Computed values

With DFT (PBEsol), we obtain for Ga₆CrTi (space group P4/mmm, tetragonal) a lattice parameter a of 3.744 Å, a c lattice constant of 8.450 Å, a theoretical density of 7.265 g/cc, a mean distance to the closest neighbouring atom of 2.647 Å and a mean separation ⟨d⟩ between gallium and its 12 closest neighbors of 2.764 Å.
With r2SCAN meta-GGA, we obtain for Cd5ZnS2Se4 (space group P31m) a lattice parameter a of 7.314 Å, a c lattice constant of 6.901 Å, a theoretical density of 5.233 g/cc, a mean distance to the closest neighbouring atom of 2.510 Å and a shortest interatomic distance d_min of 2.453 Å.
Calculations on palladium at the manganese position in manganese aluminium boride MAB phase (space group Cmmm, orthorhombic) (on 1 of 10 sublattice sites) with DFT (PBEsol) yield a lattice parameter a of 2.905 Å, a unit-cell edge length b of 11.11 Å, a c lattice constant of 2.817 Å, a mean dopant–neighbour distance over the 6 closest atoms of 2.321 Å and a volumetric strain based on volume per atom of 2.949 %.
With r2SCAN meta-GGA, we obtain for GaIrZr₄ (space group I422, tetragonal) a lattice parameter a of 6.666 Å and a c lattice constant of 5.413 Å.
With r2SCAN meta-GGA, we obtain for Al₂TaHf₃C₂ (space group P3m1, trigonal) a lattice parameter a of 3.205 Å and a c lattice constant of 14.27 Å.
With DFT (PBEsol), we obtain for Ni₃Pt₃Co (space group Imm2, orthorhombic) a lattice parameter a of 2.649 Å, a unit-cell edge length b of 3.581 Å, a c lattice constant of 18.59 Å, a theoretical density of 15.44 g/cc, a mean distance to the closest neighbouring atom of 2.495 Å and a shortest interatomic distance d_min of 2.381 Å.
With r2SCAN meta-GGA, we obtain for phosphorus at the arsenic position in Ga₅In₂As₂Sb₅ (space group Imm2, orthorhombic) (on 1 of 4 sublattice sites) a lattice parameter a of 4.309 Å, a unit-cell edge length b of 30.30 Å, a c lattice constant of 6.111 Å, a mean dopant–neighbour distance over the 4 closest atoms of 2.482 Å and a volumetric strain based on volume per atom of -0.797 %.
With r2SCAN meta-GGA, we obtain for lead at the antimony position in Sr₄SbTe₃ (space group Pm3̄m, cubic) (on 1 of 4 sublattice sites) a lattice parameter a of 6.724 Å, a mean dopant–neighbour distance over the 6 closest atoms of 3.537 Å and a volumetric strain based on volume per atom of 0.530 %.
Calculations on boron at the aluminum position (site 3 of 5) in ordered In₀.₁₂₅Ga₀.₂₅Al₀.₆₂₅P (space group Pm, monoclinic) (on 1 of 10 sublattice sites) with r2SCAN meta-GGA yield a lattice parameter a of 6.341 Å, a unit-cell edge length b of 3.851 Å, a c lattice constant of 13.38 Å, a mean dopant–neighbour distance over the 4 closest atoms of 2.081 Å and a volumetric strain based on volume per atom of -3.093 %.
With r2SCAN+D3(BJ), we obtain for iodine at the selenium position in ordered GeS₁.₅Se₀.₅ (space group Cm, monoclinic) (25% I doping) (remark: doubtful) a lattice parameter a of 10.93 Å.
Calculations on iodine at the tellurium position in CdAg₂GeSe₂Te₂ (space group Fmm2, orthorhombic) (on 1 of 8 sublattice sites) with r2SCAN meta-GGA yield a lattice parameter a of 8.546 Å, a unit-cell edge length b of 8.864 Å, a c lattice constant of 12.52 Å, a mean dopant–neighbour distance over the 4 closest atoms of 2.974 Å and a volumetric strain based on volume per atom of 1.192 %.
With r2SCAN+D3(BJ), we obtain for TaScS₄ (space group P2/m, monoclinic) a lattice parameter a of 5.755 Å, a unit-cell edge length b of 3.535 Å and a c lattice constant of 6.211 Å.
With r2SCAN meta-GGA, we obtain for magnesium at the tungsten position in β-tungsten diphosphide (on 1 of 12 sublattice sites) a lattice parameter a of 3.200 Å, a unit-cell edge length b of 11.23 Å, a c lattice constant of 4.998 Å, a mean dopant–neighbour distance over the 7 closest atoms of 2.587 Å and a volumetric strain based on volume per atom of 1.233 %.
With r2SCAN meta-GGA, we obtain for SnZrHf (space group P31m, trigonal) a lattice parameter a of 7.739 Å and a c lattice constant of 3.917 Å.
With DFT (PBEsol), we obtain for Fe₂BaC₂ (space group I4/mmm, tetragonal) a lattice parameter a of 3.487 Å and a c lattice constant of 11.07 Å.
Calculations on In2Ga2P3As (space group R3m) with r2SCAN meta-GGA yield a lattice parameter a of 4.046 Å and a c lattice constant of 79.89 Å.